- MoY₂O₆ [I4̄2m], cell parameters taken from Lu₂MoO₆: B1WC calculated min. direct gap 5.296 eV